DFT results

Within PBEsol, tetragonal (P42/nmc) ZrO2 with Fe on 12.5% of the cation sites and compensating vacancies on 3.12% of the O sites (stress-free, one quasi-random Zr28Fe4O62 cell) (remark: not checked against measurements; the tetragonal cell is distorted, and is tetragonal only on average) is found to have a shortest edge of the pseudocubic cell of 5.059 Å, a middle edge of the pseudocubic cell of 5.097 Å and a longest edge of the pseudocubic cell of 5.139 Å.
tetragonal (P42/nmc) ZrO2 with Gd on 12.5% of the cation sites, Ce on 6.25% of the cation sites and compensating vacancies on 3.12% of the O sites (stress-free, one quasi-random Zr26Gd4Ce2O62 cell) was studied in r²SCAN (remark: not checked against measurements; the tetragonal cell has distorted in this method), where its shortest edge of the pseudocubic cell equals 5.175 Å, its middle edge of the pseudocubic cell equals 5.182 Å and its longest edge of the pseudocubic cell equals 5.235 Å.
tetragonal (P42/nmc) HfO2 with Ba on 3.12% of the cation sites and compensating vacancies on 1.56% of the O sites (clamped to the polar phase's (001) plane at -1% biaxial strain, in its own lowest orientation, one quasi-random Hf31BaO63 cell) was studied in LDA (remark: not checked against measurements; the tetragonal cell is distorted, and is tetragonal only on average), where its shortest edge of the pseudocubic cell equals 4.929 Å, its middle edge of the pseudocubic cell equals 5.083 Å and its longest edge of the pseudocubic cell equals 5.150 Å.
In-doped orthorhombic Pbcn HfO2 with 18.8% of cation sites doped and charge-compensating O vacancies on 4.69% of O sites (zero external stress, random alloy modelled by one Hf26In6O61 SQS) was studied in PBEsol (remark: not checked against measurements), where its shortest edge of the pseudocubic cell equals 4.950 Å, its middle edge of the pseudocubic cell equals 5.228 Å and its longest edge of the pseudocubic cell equals 5.666 Å.
In-Ta co-doped m-Hf0.5Zr0.5O2 (P21/c), 3.12 cat% In and 3.12 cat% Ta (zero external stress, random alloy modelled by one Hf15Zr15InTaO64 SQS) was studied in HSE06 (remark: not checked against measurements), where its shortest edge of the pseudocubic cell equals 5.136 Å, its middle edge of the pseudocubic cell equals 5.181 Å and its longest edge of the pseudocubic cell equals 5.313 Å.
Within PBEsol, monoclinic (P21/c) HfO2 with Ce on 6.25% of the cation sites (clamped to the polar phase's (111) plane at +1% biaxial strain, in its own lowest orientation, one quasi-random Hf30Ce2O64 cell) (remark: not checked against measurements; the monoclinic phase is strongly distorted) is found to have a shortest edge of the pseudocubic cell of 5.078 Å, a middle edge of the pseudocubic cell of 5.195 Å and a longest edge of the pseudocubic cell of 5.434 Å.
monoclinic P21/c HfO2 with 9.38% cation-site Co doping and 4.69% of O sites vacant for charge compensation (zero external stress, random alloy modelled by one Hf29Co3O61 SQS) was studied in r²SCAN (remark: not checked against measurements), where its shortest edge of the pseudocubic cell equals 5.123 Å, its middle edge of the pseudocubic cell equals 5.133 Å and its longest edge of the pseudocubic cell equals 5.291 Å.
Within PBEsol, P42/nmc-phase ZrO2 whose cation sites are 3.12% Ca and whose O sites are 1.56% vacant, the vacancies compensating the dopant (coherent with the (001) plane of the polar phase at -2% biaxial strain, in its own most stable orientation, one SQS supercell (Zr31CaO63)) (remark: not checked against measurements) is found to have a shortest edge of the pseudocubic cell of 4.953 Å, a middle edge of the pseudocubic cell of 5.115 Å and a longest edge of the pseudocubic cell of 5.154 Å.
Within LDA, P42/nmc-phase ZrO2 whose cation sites are 12.5% Ga and whose O sites are 3.12% vacant, the vacancies compensating the dopant (zero external stress, random alloy modelled by one Zr28Ga4O62 SQS) (remark: not checked against measurements; the tetragonal cell is distorted, and is tetragonal only on average) is found to have a shortest edge of the pseudocubic cell of 5.013 Å, a middle edge of the pseudocubic cell of 5.053 Å and a longest edge of the pseudocubic cell of 5.090 Å.
Ti-doped antipolar orthorhombic Pbca ZrO2 with 6.25% of the cation sites occupied by Ti (zero external stress, random alloy modelled by one Zr30Ti2O64 SQS) was studied in LDA (remark: not checked against measurements), where its shortest edge of the pseudocubic cell equals 4.965 Å, its middle edge of the pseudocubic cell equals 5.014 Å and its longest edge of the pseudocubic cell equals 5.193 Å.
Within r²SCAN, P42/nmc-phase HfO2 whose cation sites are 18.8% Y and whose O sites are 4.69% vacant, the vacancies compensating the dopant (zero external stress, random alloy modelled by one Hf26Y6O61 SQS) (remark: the tetragonal cell is distorted, and is tetragonal only on average; nearer to cubic than to tetragonal) is found to have a shortest edge of the pseudocubic cell of 5.120 Å, a middle edge of the pseudocubic cell of 5.127 Å and a longest edge of the pseudocubic cell of 5.155 Å.
Within HSE06, Ge-doped t-ZrO2 (P42/nmc) at 6.25% of cation sites, with dopants filling successive neighbouring cation planes perpendicular to the polar-phase b axis (fully relaxed Zr30Ge2O64 supercell) (remark: not checked against measurements) is found to have a shortest edge of the pseudocubic cell of 5.065 Å, a middle edge of the pseudocubic cell of 5.067 Å and a longest edge of the pseudocubic cell of 5.176 Å.
Within LDA, C-doped antipolar orthorhombic Pbca Hf0.5Zr0.5O2 with 6.25% of the cation sites occupied by C (zero external stress, random alloy modelled by one Hf15Zr15C2O64 SQS) (remark: not checked against measurements) is found to have a shortest edge of the pseudocubic cell of 4.982 Å, a middle edge of the pseudocubic cell of 5.025 Å and a longest edge of the pseudocubic cell of 5.180 Å.
Within r2SCAN+rVV10, Gd,Ta co-doped antipolar orthorhombic Pbca HfO2 with 12.5% Gd and 12.5% Ta on the cation sites (zero external stress, random alloy modelled by one Hf24Gd4Ta4O64 SQS) (remark: not checked against measurements) is found to have a shortest edge of the pseudocubic cell of 5.025 Å, a middle edge of the pseudocubic cell of 5.082 Å and a longest edge of the pseudocubic cell of 5.241 Å.
tetragonal HfO2 in P42/nmc with Y at 6.25% of the cation sites, compensating O vacancies at 1.56% and non-compensating O vacancies at 1.56% of the O sites (zero external stress, random alloy modelled by one Hf30Y2O62 SQS) was studied in LDA (remark: not checked against measurements; the atoms moved further after the cell was relaxed, which leaves some stress), where its shortest edge of the pseudocubic cell equals 5.017 Å, its middle edge of the pseudocubic cell equals 5.027 Å and its longest edge of the pseudocubic cell equals 5.085 Å.
Within PBEsol, tetragonal P42/nmc ZrO2 with Ce substituting 37.5% of the cations (zero external stress, random alloy modelled by one Zr20Ce12O64 SQS) is found to have a shortest edge of the pseudocubic cell of 5.197 Å, a middle edge of the pseudocubic cell of 5.201 Å and a longest edge of the pseudocubic cell of 5.255 Å.
monoclinic P21/c Hf0.5Zr0.5O2 with 3.12% cation-site Be doping and 1.56% of O sites vacant for charge compensation (coherent with the (111) plane of the polar phase at -2% biaxial strain, in its own most stable orientation, one SQS supercell (Zr16Hf15BeO63)) was studied in LDA (remark: not checked against measurements; the monoclinic phase is strongly distorted), where its shortest edge of the pseudocubic cell equals 5.017 Å, its middle edge of the pseudocubic cell equals 5.085 Å and its longest edge of the pseudocubic cell equals 5.256 Å.
Within LDA, Al-Nb co-doped m-HfO2 (P21/c), 6.25 cat% Al and 6.25 cat% Nb (coherent with the (001) plane of the polar phase at +2% biaxial strain, in its own most stable orientation, one SQS supercell (Hf28Al2Nb2O64)) (remark: not checked against measurements) is found to have a shortest edge of the pseudocubic cell of 5.034 Å, a middle edge of the pseudocubic cell of 5.040 Å and a longest edge of the pseudocubic cell of 5.282 Å.
tin-doped Hf0.5Zr0.5O2, monoclinic P21/c polymorph, 37.5% cation-site doping (zero external stress, random alloy modelled by one Sn12Hf10Zr10O64 SQS) was studied in LDA (remark: not checked against measurements; the monoclinic phase is strongly distorted), where its shortest edge of the pseudocubic cell equals 5.034 Å, its middle edge of the pseudocubic cell equals 5.098 Å and its longest edge of the pseudocubic cell equals 5.373 Å.
Within PBEsol, Ti-doped antipolar orthorhombic Pbca Hf0.5Zr0.5O2 with 6.25% of the cation sites occupied by Ti (coherent with the (001) plane of the polar phase at +1% biaxial strain, in its own most stable orientation, one SQS supercell (Hf15Zr15Ti2O64)) (remark: not checked against measurements) is found to have a shortest edge of the pseudocubic cell of 4.949 Å, a middle edge of the pseudocubic cell of 5.064 Å and a longest edge of the pseudocubic cell of 5.286 Å.
Within r2SCAN+rVV10, t-phase Hf0.5Zr0.5O2 (space group P42/nmc) with 12.5 cation% Y and 6.25 cation% W (zero external stress, random alloy modelled by one Hf13Zr13Y4W2O64 SQS) (remark: not checked against measurements; the tetragonal cell is distorted, and is tetragonal only on average) is found to have a shortest edge of the pseudocubic cell of 5.079 Å, a middle edge of the pseudocubic cell of 5.127 Å and a longest edge of the pseudocubic cell of 5.263 Å.
Within LDA, La,Ce-codoped t-Hf0.5Zr0.5O2 (P42/nmc) with 6.25% La and 3.12% Ce on the cation sublattice and 1.56% of O sites vacant for charge compensation (zero external stress, random alloy modelled by one Zr15Hf14La2CeO63 SQS) (remark: not checked against measurements) is found to have a shortest edge of the pseudocubic cell of 5.066 Å, a middle edge of the pseudocubic cell of 5.084 Å and a longest edge of the pseudocubic cell of 5.116 Å.
tetragonal (P42/nmc) ZrO2 with Y on 6.25% of the cation sites, Gd on 6.25% of the cation sites and compensating vacancies on 3.12% of the O sites (stress-free, one quasi-random Zr28Y2Gd2O62 cell) was studied in r2SCAN+rVV10 (remark: not checked against measurements), where its shortest edge of the pseudocubic cell equals 5.133 Å, its middle edge of the pseudocubic cell equals 5.136 Å and its longest edge of the pseudocubic cell equals 5.159 Å.
Within r²SCAN, silicon-doped Hf0.5Zr0.5O2, monoclinic P21/c polymorph, 6.25% cation-site doping (coherent with the (001) plane of the polar phase at +2% biaxial strain, in its own most stable orientation, one SQS supercell (Hf15Zr15Si2O64)) (remark: not checked against measurements) is found to have a shortest edge of the pseudocubic cell of 5.118 Å, a middle edge of the pseudocubic cell of 5.135 Å and a longest edge of the pseudocubic cell of 5.426 Å.